Calculated properties

Within MVS, CaLaInGa [#216] is found to have a density of states within about 0.2 eV of the Fermi energy of 0.573 states/eV per atom and an average Fermi velocity of 5.679 10⁵ m/s.

Within HSE06 hybrid DFT, the (100) surface of MnRh2Sb [I4/mmm] (6.1 Å film) is found to have a density of states within about 0.2 eV of the Fermi energy of 0.439 states/eV per atom, a near-E_F spin polarization of 13.59 % and a maximum site-projected spin moment of 4.573 Bohr magnetons.

the LaIrSbO (100) surface [#129] (6.3 Å thick) was studied in r2SCAN meta-GGA, where its density of states within about 0.2 eV of the Fermi energy equals 0.512 states/eV per atom.

Within r2SCAN meta-GGA, the (110) surface of NiAs-type IrSn [P63/mmc] (10.4 Å film) is found to have a density of states within about 0.2 eV of the Fermi energy of 0.368 states/eV per atom.

Within PBEsol+SOC, SrCoRuGe2 [I-4m2] is found to have a density of states within about 0.2 eV of the Fermi energy of 0.518 states/eV per atom.

The (101) surface of Fe4CoGa [P4/mmm] (10.8 Å film) was studied in HSE06 hybrid DFT, where its density of states within about 0.2 eV of the Fermi energy equals 0.268 states/eV per atom, its near-E_F spin polarization equals -18.33 % and its maximum site-projected spin moment equals 3.273 Bohr magnetons.

Mg3PdAl3Ge2 [P-62m] was studied in WC, where its density of states within about 0.2 eV of the Fermi energy equals 0.195 states/eV per atom.

Within GGA-PBEsol, MnFe3Co [#65] is found to have a density of states within about 0.2 eV of the Fermi energy of 0.933 states/eV per atom, a near-E_F spin polarization of 25.49 %, a polycrystalline shear modulus in the Voigt-Reuss-Hill approximation of 107.6 GPa, an E_Hill of 279.4 GPa, a maximum site-projected spin moment of 2.655 Bohr magnetons and a Poisson's ratio from the Hill-averaged bulk and shear moduli of 0.298.

the MgSc3In2 (10-10) surface [#164] (12.9 Å thick) was studied in GGA-PBEsol, where its density of states within about 0.2 eV of the Fermi energy equals 0.981 states/eV per atom.

Within GGA-PBEsol, a (001)-oriented slab of InSn2 (roughly 7 angstroms thick) (remark: doubtful) is found to have a density of states within about 0.2 eV of the Fermi energy of 0.695 states/eV per atom.

Within vdW-DF2, a (0001)-oriented slab of NbCo3 (thickness of about 14 Å, with substitution of the outermost Co by Cu) is found to have a density of states within about 0.2 eV of the Fermi energy of 0.657 states/eV per atom, a near-E_F spin polarization of -1.44 % and a maximum site-projected spin moment of 0.518 Bohr magnetons.

Within HSE06 hybrid DFT, the AlSn4 (001) surface [#68] (6.6 Å thick) is found to have a density of states within about 0.2 eV of the Fermi energy of 0.470 states/eV per atom.

Within r2SCAN meta-GGA, Zr2Si [I4/mmm] is found to have a density of states within about 0.2 eV of the Fermi energy of 0.571 states/eV per atom.

The (110) surface of Mg4La2AuAg [Amm2] (9.9 Å film) was studied in r²SCAN+SOC, where its density of states within about 0.2 eV of the Fermi energy equals 0.706 states/eV per atom.

Within HSE12, the BaSrZnAl (11-20) surface [#160] (4.5 Å thick) is found to have a density of states within about 0.2 eV of the Fermi energy of 0.686 states/eV per atom.

The (110) surface of Pt2Ni3 [I4/mmm] (3.8 Å film) was studied in r²SCAN+rVV10, where its density of states within about 0.2 eV of the Fermi energy equals 1.273 states/eV per atom, its near-E_F spin polarization equals -60.85 % and its maximum site-projected spin moment equals 1.031 Bohr magnetons.